Crystal & Space group & Theory & r2SCAN phonon-limited temperature coefficient of resistivity α at 300 K with any correction for spin-orbit coupling [% per K] \\
\hline
Th2C2As & C2/c & Ziman's formula (on r2SCAN's electron-phonon coupling, with PBEsol's spin-orbit correction) & 0.367 \\